DFT results

TaNbPd3 in Cmcm; HSE12s; average volume per atom 15.8 Å3/atom
foordite tin niobate, ε_biax = -1.5% in the (001) plane; r²SCAN; maximum first-shell Sn–neighbour separation r_max 2.379 angstrom; strain perpendicular to the (001) plane 1.201 %
TaTiC in P31m, no. 157; GAM; average volume per atom 13.2 Å3/atom
TaNbWMo in F-43m, no. 216; MS2; average volume per atom 16.5 Å3/atom
Sn4Te4SSe3 in Cm, no. 8; rVV10 (remark: without LO-TO splitting); top zone-centre optical mode 200 cm^-1
BaW2Se6 in C2/m, no. 12; r²SCAN; average volume per atom 28.7 Å3/atom
FrNa2AsTe4 in I-42m; r²SCAN; frequency of the lowest Γ-point optical mode (negative values denote imaginary frequencies) 14.74 cm^-1
BaZn2O3 in Immm; rigid-ion Morse (force field) (remark: doubtful: it relaxed to a cell whose proportions differ from the given one's by over 8%); average volume per atom 12.9 Å3/atom
Cu3TaS3Te in R3m, +3.38% shear strain between [0001] and [1-100]; PET-MAD-S 1.6 (machine-learned potential) (remark: without LO-TO splitting); top zone-centre optical mode 417 cm^-1
Hf3PbO8 in Immm, no. 71, ε_biax = -3% in the (001) plane; optB86b-vdW; calculated electronic band gap 1.94 eV
Cd2Hg2Zn3Te7 in R3m, no. 160; AM05 (remark: doubtful: the gap is so narrow that the bands may be crossed or inverted); calculated electronic band gap 0.12 eV
silicon monoselenide in Cmc2_1, no. 36; TASK; calculated lowest direct bandgap 0.964 eV
SrMg5As4 in P-3m1, no. 164, at the lattice parameters of SrMg5P4; B3PW91; calculated electronic band gap 2.05 eV
Rb2NaLuF6 in I4/m, no. 87; DD-RSH-CAM; calculated lowest direct bandgap 13.27 eV
KNaSe in F-43m, no. 216; PBEsol; bulk elastic modulus 21 GPa
Mg4GeSn in R-3m, no. 166; HSE06 (remark: doubtful: it includes the strain energy of another functional's geometry); formation energy per atom -0.27 eV/atom
BaSrNCl in R3m; PET-MAD-S 1.6 (machine-learned potential); isotropic average of the lattice thermal conductivity tensor at 300 K 2.228 W/m-K; κ_ph(300 K) perpendicular to the c axis 2.663 W/m-K; c-axis component of the lattice thermal conductivity tensor at 300 K 1.358 W/m-K; directionally averaged lattice thermal conductivity at 300 K without isotope scattering 2.240 W/m-K
W2Cu3Zn in P4/mmm; PBEsol; frequency of the lowest Γ-point optical mode (negative values denote imaginary frequencies) 74.25 cm^-1; phonon resistivity ρ_ph perpendicular to c at T = 300 K 11.16 μΩ·cm; ρ_ph(300 K) along c 35.53 μΩ·cm; λ 0.630; electron mean free path at 300 K 8.480 nm
Heusler MnRh2Sn; optPBE-vdW; frequency of the lowest Γ-point optical mode (negative values denote imaginary frequencies) 150.5 cm^-1
HfPd2Au in Fmmm, no. 69; HSE06; average volume per atom 16.5 Å3/atom
SrYScTe4 in P2/m, +2.4% biaxial strain in the (001) plane, other dimensions held; r²SCAN; energy relative to the unstrained structure 10.88 meV atom⁻¹; half-trace of the in-plane stress tensor (compression negative) 1.918 GPa
RbNaLi2Te2 in P4mm, no. 99; PET-OMat-S (machine-learned potential); bulk elastic modulus 10 GPa
Zr2O in P-3m1, no. 164; HISS; N(E) within ~0.2 eV of E_F 0.215 states/eV per atom; average v_F 7.428 10⁵ m/s
Sc2Co2Al in Immm, no. 71; PBEsol; calculated electronic band gap 0.00 eV
Nb3WS8 in C2/m, no. 12; optB88-vdW; calculated electronic band gap 0.00 eV
Bi2In2S5O in P1; MACE-MPA-0 (machine-learned potential); average volume per atom 23.9 Å3/atom
Cs3TeO3F3 in R3, no. 146; MS0; average volume per atom 22.0 Å3/atom
Zn2SiGeSb4 in I-4, no. 82; vdW-DF-cx+U (remark: doubtful: it includes the strain energy of another functional's geometry); mixing energy relative to ZnGeSb2 and ZnSiSb2 in the I-42d structure 0.145 meV atom⁻¹
Hf5Ga2C3 in R-3m; HSE06; average volume per atom 15.6 Å3/atom
Ga4PNSb2 in Pmm2, no. 25; r²SCAN (remark: without LO-TO splitting); top zone-centre optical mode 504 cm^-1
RbCl2F in P4/mmm; RPA@r2SCAN; formation energy per atom -1.49 eV/atom
Ni4NbWAl6 in C2/m, no. 12; HISS; calculated electronic band gap 0.00 eV